Compound	Space group	Case	Method	Net spin on the atom (in its Voronoi cell) [electrons]
diamond cubic Si	Fd-3m	N on Si's site next to a vacancy of Si, charge 0, spin 1/2, about Cs symmetry, nucleus: Si with 4 Si at 2.36 Å, 5.92 Å from the atom with the most spin, mean of 2 alike	r²SCAN on HSE06 geometries	0.017